Relaxed structures from a DFT study of the gas-phase protolysis TaBr3Cl2 + HCl → TaBr2Cl3 + HBr

They can include metastable forms and fragments. Learned potentials proposed many of the starting structures.

A free molecule (3 Br, 2 Cl and 1 Ta atoms, singlet), relaxed in ωB97X-D3(BJ):
6
pbc="F F F"
Ta 0 0 0
Br 1.507 0.8 -1.708
Br 0.557 0.29 2.332
Br -2.062 -1.089 -0.627
Cl -1.08 2.04 0.005
Cl 1.078 -2.041 -0.003
